{"formula": "diamond cubic Si", "sg": "Fd-3m", "case": "Au on Si's site next to interstitial O, charge -1, atom: Si with 1 O at 1.62 Å, 2 Si at 2.33 Å and 1 Au at 2.39 Å, 1.6 Å from the defect", "xc": "HSE06 ΔSCF on r²SCAN geometries", "remark": "such values missed their lab check; one k-point can split like atoms by about 0.3 eV; the frozen core may make Si's shifts 10 to 20% too large", "Si 2p core-level binding energy shift from the defect-free crystal [eV]": 0.55}
{"formula": "SiO2 on Si(001) (model 2)", "case": "Si atom (bonded to 1 O at 1.66 Å, 1 N at 1.70 Å and 2 Si at 2.35 to 2.37 Å; bonded to the added N; 2.7 Å into the Si from the interface) at a regular Si-Si bond with added NH (charge 0; 1.4 Å into the Si from the interface) in a stack", "xc": "HSE06 ΔSCF", "remark": "atoms' shifts narrowly missed their lab check; one small model of the interface; the frozen core made Si's shifts 12% too large in test molecules", "Si 2p core-level binding-energy shift ΔEB from the average peak position inside the pristine silicon [eV]": 1.34}